Computed values

rev-vdW-DF2 run on BH2 adsorbed on Mo(321) already carrying 6.3 I adatoms per square nanometre, periodic surface cell of 1.11 square nanometres finished: net Bader charge on the adsorbate = -0.74 e, work function change on adsorption = -0.10 eV, highest harmonic wavenumber of the adsorbate = 1904 cm-1
rev-vdW-DF2 run on SiI2CH3 on (010)-oriented ScSi with a mixed Sc/Si terminating layer (crystal axes chosen so that c < a < b) (remark: some starts fell apart, so it may be short-lived) finished: net Bader charge on the adsorbate = -0.99 e, work function change on adsorption (one adsorbate per 1.16 nm²) = 0.54 eV, highest harmonic wavenumber of the adsorbate = 3031 cm-1
rev-vdW-DF2 run on SiH3SiH2* on Si-terminated tetragonal WSi2(112) with O* preadsorbed at 12.9 nm⁻², periodic surface cell of 1.24 square nanometres (remark: the surface itself rearranges; may include a further rebuilding of the surface) finished: net Bader charge on the adsorbate = -0.01 e, work function change on adsorption = -0.32 eV, highest harmonic wavenumber of the adsorbate = 2189 cm-1
rev-vdW-DF2 run on C2H5 on Ir(111) at an initial Cp coverage of 1.9 nm⁻², periodic surface cell of 1.61 square nanometres (remark: the layer has a lower arrangement that the search missed) finished: net Bader charge on the adsorbate = -0.14 e, work function change on adsorption = -0.01 eV, highest harmonic wavenumber of the adsorbate = 2967 cm-1
rev-vdW-DF2 run on SiH3CH3 adsorbed at 1.3 iPr-amd nm⁻² precoverage on the Si-terminated CoSi2(111) surface, 1.49 nm² cell, iPr-amd: N,N'-diisopropylacetamidinate finished: net Bader charge on the adsorbate = 0.00 e, work function change on adsorption = -0.03 eV, highest harmonic wavenumber of the adsorbate = 3033 cm-1
rev-vdW-DF2 run on atomic I adsorbed on Ru(0001) precovered with 2.9 tmm per nm², 1.02 nm² cell, tmm: trimethylenemethane finished: net Bader charge on the adsorbate = -0.24 e, work function change on adsorption = 0.06 eV, highest harmonic wavenumber of the adsorbate = 118 cm-1
r²SCAN+rVV10 run on TDMASn on bare Cu(100), molecularly adsorbed at 0.99 per nm² (remark: partly dissociated, with a bond stretched by over 18%; at best metastable, as a reacted form is lower in r2SCAN+rVV10) finished: net Bader charge on the adsorbate = -0.55 e, work function change on adsorption = -0.64 eV
rev-vdW-DF2 run on SiH2I on Ru/Si-terminated CsCl-type RuSi(110) precovered with 12.3 O atoms per square nanometre, periodic surface cell of 0.97 square nanometres (remark: the surface itself rearranges; the layer rearranges into a lower form than its reference; an adsorbed state may be short-lived; the layer has a lower arrangement that the search missed; the search may have missed a lower arrangement of the layer; may include a further rebuilding of the surface) finished: net Bader charge on the adsorbate = 0.13 e, work function change on adsorption = 0.00 eV, highest harmonic wavenumber of the adsorbate = 2144 cm-1
rev-vdW-DF2 run on atomic Cl adsorbed on Al/Co-terminated CoAl(110) precovered with 5.5 C2H5 per nm², 0.91 nm² cell (remark: the layer rearranges into a higher form than its reference, and a lower one may exist; the search may have missed a lower arrangement of the layer) finished: net Bader charge on the adsorbate = -0.67 e, work function change on adsorption = 0.39 eV, highest harmonic wavenumber of the adsorbate = 226 cm-1
rev-vdW-DF2 run on Rh(CH2CHCHCH2)Cp adsorbed on Rh(111) precovered with 12.7 H per nm², periodic surface cell of 1.57 square nanometres finished: net Bader charge on the adsorbate = 0.18 e, work function change on adsorption = -0.96 eV, highest harmonic wavenumber of the adsorbate = 3114 cm-1
r²SCAN+rVV10 run on hexafluoroacetylacetone (enol) adsorbed on bare β-Si3N4(0001), molecularly adsorbed at 0.67 per nm² (remark: the surface is metastable, as it has a lower form; at best metastable, as a reacted form is lower in r2SCAN+rVV10) finished: net Bader charge on the adsorbate = -1.04 e, vacuum level shift on adsorption = -0.04 eV
rev-vdW-DF2 run on CCHCC adsorbed on the Al/Cu-terminated (101) surface of θ-CuAl2 finished: net Bader charge on the adsorbate = -3.95 e, work function change on adsorption (one adsorbate per 1.41 nm²) = -0.09 eV, highest harmonic wavenumber of the adsorbate = 2987 cm-1